r2SCAN run on Ti5Ir3 (P4/mmm, tetragonal) finished: mean density of states in a window of roughly ±0.4 eV centred on EF = 0.683 states/eV per atom
r2SCAN run on CoNi2Cu2Al5(110) slab (P4mm, tetragonal), 4.1 Å thin film finished: mean density of states in a window of roughly ±0.2 eV centred on EF = 0.420 states/eV per atom, spin polarization P close to the Fermi level = -3.27 %, largest atomic spin magnetic moment = 1.319 Bohr magnetons